amorphous InGaZnO4 cooled from the melt at 270 K/ps, O atom (bonded to 3 In and 1 Zn at 2.07 to 2.24 Å), defect-free, quenched sample 1 by DFT (r2SCAN) (remark: such values missed their lab check; a learned potential made the glass) => ¹⁷O quadrupolar coupling constant C_Q 3.66 MHz, EFG asymmetry parameter η 0.56